amorphous indium zinc oxide with an atomic In:Zn ratio of 1:2, O atom (neighbours Zn at 1.92 Å (which has 4 O), Zn at 1.97 Å (4 O), Zn at 1.99 Å (4 O), In at 2.22 Å (6 O); 3.55 Å from the defect) at an O vacancy (charge 0; the missing O was bonded to 4 Zn; nearest metals Zn at 1.6 Å, Zn at 1.7 Å, Zn at 1.8 Å, Zn at 2.4 Å and Zn at 3.4 Å), 1 eV broadening, energy scale calibrated to ZnO's measured peak by LAK with a full core hole on r²SCAN geometries (remark: such values missed their lab check; a learned potential made the glass) → O K-edge absorption onset at a cross section of 0.25 Mb 531.98 eV, centre of gravity of the oxygen K-edge X-ray absorption spectrum over 528–548 eV 538.47 eV, O K-edge XANES peak energy (peak 1 of 3) 533.8 eV, position of the 2nd of 3 oxygen K-edge absorption peaks 535.9 eV, E_peak (O K-edge absorption, peak 3 of 3) 538.3 eV
β-Si3N4(0001) surface with 6.0 Si-H and 6.0 NH groups per nm², etch step (*N)2(*NH)SiH + H2O(g) → (*N)2SiH(OH)···*NH2 (H2O adding across the Si-N back bond (to *NH)), 1.50 nm² cell by transition-state theory on HSE06-D3(BJ)//r²SCAN+rVV10 (remark: r2SCAN+rVV10 missed its lab check on barriers) → base-10 logarithm of the reaction rate in s⁻¹ per unoccupied site, starting from the gaseous reactant at 1 Torr and 25 °C -18.5, base-10 logarithm of the reaction rate in s⁻¹ per unoccupied site, starting from the gaseous reactant at 1 Torr and 250 °C -9.9, base-10 logarithm of the reaction rate in s⁻¹ per unoccupied site, starting from the gaseous reactant at 1 Torr and 600 °C -5.2, log10 of the elementary-step rate constant in s⁻¹ from the adsorbed state at T = 25 °C -13.8, log10 of the elementary-step rate constant in s⁻¹ from the adsorbed state at T = 250 °C -2.9, log10 of the elementary-step rate constant in s⁻¹ from the adsorbed state at T = 600 °C 2.8
tetragonal SrTiO3 (space group I4/mcm), Re on Ti's site, charge +1, spin 1, about C1 symmetry, nucleus: Ti with 6 O at 1.90 to 2.00 Å, 3.91 Å from the atom with the most spin by PBEsol on HSE06 geometries (remark: some of the distortion may be the host's own) → Voronoi spin population of the atom 0.077 electrons
CH3NH2 adsorbed on Al-terminated NiAl(100) by rev-vdW-DF2 → minimum adsorbate–surface N–Al distance 2.04 Å, intramolecular C–H bond length of the adsorbed species 1.10 Å, intramolecular C–N bond length of the adsorbed species 1.49 Å, intramolecular N–H bond length of the adsorbed species 1.03 Å
SiO2 on biaxially strained Si0.5Ge0.5(001) (in-plane lattice constant of Si), Si dangling bond (backed by two Si and one Ge, a model of the Pb1 centre) near the interface, 1.0 Å into the Si0.5Ge0.5 from interface 1, total charge 0, reaction: Si• + HF → Si-F + H by RPBE (remark: one path at one site in one model; a route with other bond changes is lower; the released atom ends up bonded, not free; not checked against measurements) → activation energy of the forward reaction 1.80 eV, reverse barrier 1.45 eV
ZnEt2 adsorbed on GaAs(100)-(2×2), ending in As-S pairs, coverage 0.78 per nm², intact by r²SCAN+rVV10 (remark: not checked against measurements; at best metastable, as a reacted form is lower in r2SCAN+rVV10) → adsorption energy (negative if bound) -0.85 eV
protolytic elimination of HCl from MoCl5 + CH3CH2OH to form Mo(CH3CH2O)Cl4 in the gas phase by transition-state theory with Eckart tunneling on ωB97M-V//ωB97X-D3(BJ) (remark: this method missed its lab check on rates) → decadic logarithm of the reaction rate constant in cm³ per molecule per second at 100 °C in the high-pressure limit -15.1, decadic logarithm of the reaction rate constant in cm³ per molecule per second at 200 °C in the high-pressure limit -15.1, decadic logarithm of the reaction rate constant in cm³ per molecule per second at 300 °C in the high-pressure limit -15.1, decadic logarithm of the reaction rate constant in cm³ per molecule per second at 400 °C in the high-pressure limit -15.1
molybdenum (space group Im-3m), (100) cleavage through a layer of substitutional Be on Mo sites, 2.52 Be per nm² or 1 per 4 primitive cells of the plane, neutral cell, cut between atomic planes 1.58 Å apart by RPBE on rescaled r²SCAN geometries (remark: not checked against measurements; may be of another magnetic state) → change in rigid work of separation per Be atom relative to the pure crystal -1.31 eV, ideal cleavage strength (rigid separation, estimated at the opening where the r2SCAN stress peaks) 35.7 GPa, relative change in peak traction compared with the pure crystal, estimated at the r2SCAN peak opening -3.9 %
rock-salt AlN co-doped with 12.5 at.% Zn and 12.5 at.% Sn (cation basis), stress-free, one quasi-random Al36Zn6Sn6N48 cell by r²SCAN+rVV10 (remark: not checked against measurements) → a-axis lattice parameter 4.155 Å
gas-phase abstraction Ti(CH3)2Cp2 + O → Ti(CH2)(CH3)Cp2 + OH by ωB97M-V//ωB97X-D3(BJ) → κ_Eck at 100 °C for the highest-lying TS 1, κ_Eck at 200 °C for the highest-lying TS 1, κ_Eck at 300 °C for the highest-lying TS 1, κ_Eck at 400 °C for the highest-lying TS 1
HN(CH3)2 adsorbed on Al/Ru-terminated RuAl(110) by optB88-vdW//rev-vdW-DF2 (remark: the same calculation in rev-vdW-DF2 missed its lab check on binding energies) → harmonic-oscillator adsorption free energy at 10 Pa, 200 °C 0.00 eV, harmonic-oscillator adsorption free energy at 10 Pa, 300 °C 0.25 eV, harmonic-oscillator adsorption free energy at 10 Pa, 400 °C 0.50 eV
monoclinic HfO2(-111) hydroxylated to 2.3 terminal OH/nm² and 2.3 bridging OH/nm², reaction O-H* + Si2H6 → O-SiH3* + SiH4 (first ligand exchange), 1.31 nm² cell by r²SCAN+rVV10 (remark: this method missed its lab check on barriers) → E(TS) − E(adsorbed reactants) 0.75 eV, transition-state energy relative to the separated reactants 0.01 eV, ΔE‡_rev (adsorbed products → TS) 1.67 eV, effective activation barrier E_eff (maximum height of any state above any preceding state, desorption included) 0.75 eV
α-quartz silica (space group P3_221), (O_i–S_O) defect complex, charge +1, spin 1/2, about C1 symmetry, nucleus: O with 2 Si at 1.61 to 1.62 Å, 3.2 Å from the atom with the most spin by HSE06 hybrid DFT → ¹⁷O HFC principal value Aii (lowest in magnitude) -5.26 MHz, intermediate-magnitude principal value of the ¹⁷O hyperfine tensor -5.28 MHz, ¹⁷O principal hyperfine coupling constant (largest in magnitude) -11.4 MHz, core-polarisation term of the isotropic ¹⁷O HFCC 1.37 MHz
amorphous multicomponent oxide with In, Ga and Zn cations in a mole ratio of 3:2:1, O atom (bonded to 2 In and 1 Ga; 2.67 Å from the defect) at an O vacancy (charge +2; the missing O was bonded to 2 In and 1 Ga; nearest metals Ga at 2.3 Å, In at 2.5 Å, In at 2.6 Å, Zn at 2.9 Å and In at 3.1 Å) by r2SCAN meta-GGA (remark: such values missed their lab check; a learned potential made the glass) → ¹⁷O quadrupolar coupling constant C_Q 5.16 MHz, η (EFG) 0.29
otherwise H-covered Ge(001) with a (2×1) reconstruction, reaction GeH2* → Ge* + H2(g) (elimination from an adsorbed fragment; the group's H leaves with one of its own H atoms) bridging the two atoms of one dimer (Ge and Ge), 2.56 nm² cell by r²SCAN+rVV10 (remark: the surface rearranged as it relaxed) → ZPE contribution to the activation energy -0.08 eV, ΔE_ZPE of the reaction, with the products at infinite separation -0.12 eV
molybdenum disilicide (space group P6_222), C40 structure, in tension along [0001], other stresses relaxed by r2SCAN meta-GGA (remark: treated as a metal, though r2SCAN gives it a small gap; past the first instability in r2SCAN) → d(Si–Si) (most elongated Si–Si bond, tensile strain ε = 30%) 3.121 Å, d(Si–Si) (most elongated Si–Si bond, tensile strain ε = 32.5%) 3.171 Å
hydroxyl-terminated bixbyite In2O3(111) with 3.4 bridging OH groups per square nanometer, O atom (in C2H6InO; bonded to C and In; accepting an H bond from O) of the adsorbed product of the step O-InMe2* + H2O2 → O-InMe(OMe)* + H2O (earlier: InMe3 binds at O-H and loses Me as CH4), coverage 0.56 per nm² by r²SCAN+rVV10 (remark: the product may have lower forms) → bond length d(O-C) 1.42 Å, bond length d(O-In) 2.07 Å, H···A distance as acceptor A in O–H···A 1.63 Å, height above the topmost non-hydrogen atom of the adsorbate-free surface 1.8 Å
anatase titanium dioxide (space group I4_1/amd), (Y_Ti–N_O) defect complex, charge -1, spin 1/2, about C2v symmetry, nucleus: Ti with 5 O at 1.92 to 1.99 Å and 1 N at 1.97 Å, 1.97 Å from the atom with the most spin, mean of 2 alike by r²SCAN on HSE06 geometries (remark: this charge is never the stable one; in a test radical the isotropic part was over 25% off the all-electron value) → ⁴⁷Ti isotropic hyperfine coupling constant 7.52 MHz, axial component of the ⁴⁷Ti hyperfine tensor, (A∥ − a_iso)/2 -0.30 MHz
gas-phase adduct of Ti(OH)I3 with H2O preceding protonolysis to Ti(OH)2I2 and HI, singlet by ωB97X-D3(BJ) → hydrogen–iodine distance for the bond that the reaction forms 2.74 Å, Mayer bond order of the H–I bond formed in the reaction 0.04
HfSSe (Se-Hf-S from the bottom) on HfS2 bilayer in AbC BcA stacking, sites lettered from the bottom, anions in capitals, strained to a common lattice by HSE06 on r²SCAN+rVV10 geometries (remark: not checked against measurements) → absolute Γ-point VBM position (referenced to the vacuum above) -6.256 eV, layer 1 contribution to the VBM (layers counted from the bottom) 0.00 %, layer 2 contribution to the VBM (layers counted from the bottom) 100 %, M-point conduction-band minimum (CBM) measured from the upper-surface vacuum level -4.936 eV, layer-projected weight of the conduction band minimum (CBM) on layer 1 from the bottom 55 %, layer-projected weight of the conduction band minimum (CBM) on layer 2 from the bottom 45 %
clean TiN(100) surface, one impact of a neutral 35 eV Ar atom, incident along the normal, aimed at a point 0.1 Å from the highest atom, which is N, on a line that passes 0.10 Å from N at the top and 0.10 Å from Ti 2.2 Å below the top, slab at 0 K, at the moment of the greatest force on the projectile by PBEsol on r²SCAN geometries (remark: not checked against measurements; one trajectory, not a mean) → potential energy referenced to the undisturbed surface and a distant projectile 16.72 eV
titanium disilicide (space group Fddd), freestanding 2.98-nm-thick (001)-oriented thin film, with a the shortest axis and c the longest, 14 atomic layers, with 5.1 F atoms/nm² adsorbed in an ordered layer on the top face, 300 K, current along [100] by PBEsol on rescaled r²SCAN geometries (remark: not checked against measurements) → width-normalised Sharvin conductance GSh/W 20.4 G₀/nm, area-specific ballistic conductance G_bal/A 0.533 ×10¹⁵ S/m², ballistic conductance per unit area normalised by its bulk value 0.793, electrical conductivity normalized to the bulk value for the same constant relaxation time 0.630, fraction of the adsorbate-free film's ballistic conductance along the same lattice direction 0.976
silicon, (Pt_Si–In_Si) defect complex, charge 0, spin 1/2, about Cs symmetry by PBEsol on HSE06 geometries → total spin population on the In atoms 0.02 electrons, total spin population on the Pt atoms 0.15 electrons, total spin population on the Si atoms 0.84 electrons
clean MgO(100) surface, one impact of a neutral 15 eV Ar atom, incident along the normal, aimed at a point 0.1 Å from the highest Mg atom, on a line that passes 0.10 Å from Mg at the top and 0.09 Å from O 2.1 Å below the top, slab at 0 K, depths below the host's highest atom, negative above it by r²SCAN molecular dynamics (remark: the total energy wasn't well conserved; one trajectory, not a mean) → total kinetic energy of the slab atoms after 1.3 fs 0.00 eV, total kinetic energy of the slab atoms after 8.9 fs 0.00 eV, total kinetic energy of the slab atoms after 16.5 fs 0.00 eV, total kinetic energy of the slab atoms after 24.2 fs 0.01 eV, total kinetic energy of the slab atoms after 34.6 fs 4.02 eV, total kinetic energy of the slab atoms after 75.4 fs 4.88 eV
the reaction Ni(Me-amd)2* → Ni(Me-amd)* + Me-amd* on Ni/Si-terminated NiSi(111) precovered with 5.2 Cl per nm², 1.54 nm² cell, Me-amd: N,N'-dimethylacetamidinate by optB88-vdW//rev-vdW-DF2 (remark: the same calculation in rev-vdW-DF2 missed its lab check on clean surfaces' barriers; the saddle has no imaginary mode on a rigid slab; the surface itself rearranges; the layer rearranges into a higher form than its reference, and a lower one may exist; the search may have missed a lower arrangement of the layer) → Ea,app (from the gas-phase reactant) -3.99 eV, TS energy shift, covered minus clean surface, gas-referenced 0.76 eV
amorphous indium gallium oxide with an atomic In:Ga ratio of 2:1, O atom (bonded to 2 In and 1 Ga; 3.08 Å from the defect) at an O vacancy (charge +2; the missing O was bonded to 2 In and 1 Ga; nearest metals In at 2.0 Å, In at 2.1 Å, Ga at 2.4 Å, In at 2.9 Å and Ga at 3.4 Å) by LAK on r²SCAN geometries (remark: such values missed their lab check; a learned potential made the glass; includes a lasting rearrangement of the glass) → ¹⁷O quadrupolar coupling constant C_Q 5.50 MHz
CCHCCCHCHCC* → CCCHCHCC* + CHC* on Rh(100) by rev-vdW-DF2 (remark: this method missed its lab check; the barrier may be too low, as DFT didn't follow the whole path) → activation barrier relative to the adsorbed reactant 1.05 eV
extra O atom at an interstitial site near the amorphous Al2O3/amorphous InGaZn4O7 interface, 0.3 Å into the amorphous Al2O3 from interface 2, bonded to 3 Al at charge 0, bonded to 3 Al at charge -2 by TASK (remark: one site in one model; a metastable level in HSE06; the defect moves or rebonds away from this site; not converged with the cell's size; the same calculation in HSE06 missed its lab check) → (0/-1) charge transition level above the a-InGaZn4O7 VBM 0.68 eV, (-1/-2) charge transition level above the a-InGaZn4O7 VBM 0.41 eV
a shorted capacitor of tetragonal (P4mm) PbTiO3 (001) on SrO-ended SrRuO3(001) and under Pd(001), 17 cation planes thick, ending in TiO2, cubic perovskite SrRuO3 and fcc Pd strained to fit the film, abrupt single-domain model, polarized toward the top interface, at the interface that the polarization points toward by r²SCAN+rVV10 (remark: not checked against measurements) → area-normalised count of contacts from film oxygen to electrode palladium 13.3 per nm², minimum d(O–Pd) across the interface (film O, electrode Pd) 2.21 Å, average length of interfacial contacts between O atoms of the film and Pd atoms of the electrode 2.21 Å, area-normalised count of contacts from film titanium to electrode palladium 26.6 per nm², minimum d(Ti–Pd) across the interface (film Ti, electrode Pd) 2.82 Å, average length of interfacial contacts between Ti atoms of the film and Pd atoms of the electrode 2.82 Å
m-HfO2 (111) slab in vacuum (P21/c, 6 cation layers), bare, doped with 1 La for Hf and 1 interstitial H per 49 Å² cell, dopants in the middle layers by r²SCAN on r²SCAN+rVV10 geometries (remark: not checked against measurements) → solution energy with chemical potentials set by H2O, hexagonal La2O3 and monoclinic HfO2 1.022 eV per La, magnitude of the change in the vacuum-level step ΔE_vac due to doping 0.05 eV
sapphire (aluminum oxide), (Y_Al–Cl_O) defect complex, in its lowest form at each charge by HSE06 hybrid DFT (remark: not checked against measurements) → change in charged-state formation energy at EF = VBM, q = +1, hydrostatic ΔV/V = -1.5% 558 meV, change in charged-state formation energy at EF = VBM, q = +1, hydrostatic ΔV/V = +1.5% -546 meV, change in defect formation energy at -2% biaxial strain in the (001) plane for charge state +1, with the Fermi level at the VBM 1521 meV, change in defect formation energy at +2% biaxial strain in the (001) plane for charge state +1, with the Fermi level at the VBM -1229 meV, formation energy at -1% strain under [100] uniaxial stress relative to the unstrained crystal, charge state +1, energetically most favourable orientation, Fermi level at the valence band maximum 237 meV, formation energy at +1% strain under [100] uniaxial stress relative to the unstrained crystal, charge state +1, energetically most favourable orientation, Fermi level at the valence band maximum -244 meV
vitreous La2Si2O7, one He atom, at one cell's lowest site, centred 2.55 Å from the nearest atom of the undisturbed glass, closest contact He to O 2.59 Å by rev-vdW-DF2 on r²SCAN+rVV10 geometries (remark: not checked against measurements; a learned potential made the glass) → binding energy of the dissolved species in the host (free gas as zero, negative if bound) 0.09 eV